First-principles data

rVV10 gives the intermetallic MgNb2Ir3(110) surface (P4/mmm) (8.2 Å thick) (remark: doubtful) a N(E) within ~0.2 eV of EF of 0.697 states/eV per atom. HSE gives the intermetallic IrPt(001) surface (I41/amd) (7.8 Å thick) (remark: doubtful) a N(E) within ~0.2 eV of EF of 0.885 states/eV per atom. HSEsol predicts that a (010)-oriented surface of La4AuBr5 (lanthanum gold bromide) (C2/m) (8.1 Å thick) has a N(E) within ~0.2 eV of EF of 0.450 states/eV per atom. LDA predicts that the intermetallic VWFe2(110) surface (P4/mmm) (7.8 Å thick) has a N(E) within ~0.2 eV of EF of 1.056 states/eV per atom. r2SCAN+SOC predicts that a (11-20)-oriented surface of MgScAu2Si2 (magnesium scandium gold silicide) (P-6m2) (6.3 Å thick) has a N(E) within ~0.2 eV of EF of 0.271 states/eV per atom. GGA-PBEsol predicts that a (001)-oriented surface of Ti3Cr2N5 (titanium chromium nitride) (Immm) (14.6 Å thick) has a N(E) within ~0.2 eV of EF of 0.405 states/eV per atom, a spin polarisation of the electronic states near the Fermi level of -14.77 % and a max. atomic spin moment ms of 1.851 μB. HISS gives the intermetallic MnFeSn4(100) surface (I422) (6.5 Å thick) a N(E) within ~0.2 eV of EF of 0.472 states/eV per atom, a spin polarisation of the electronic states near the Fermi level of 15.70 % and a max. atomic spin moment ms of 4.129 μB. r2SCAN+rVV10 gives a (100)-oriented surface of Co3AlSi5 (cobalt aluminum silicide) (C2/c) (11.4 Å thick) a N(E) within ~0.2 eV of EF of 0.452 states/eV per atom.